Calculated properties

| Formula | Space group | Case | Theory | Remark | Electron effective mass [electron masses] |
|---|---|---|---|---|---|
| Sr2HfPtO6 | Fm-3m | - | LDA | doubtful | 0.46 |
| Sr4MgS5 | I4/mmm | - | r²SCAN | - | 0.45 |
| Sb4TeSe3Cl4 | P3m1 | (0001) in-plane biaxial strain of -0.8% | TASK | - | 0.31 |
| MgHfSi2O7 | C2 | - | PBEsol | - | 0.61 |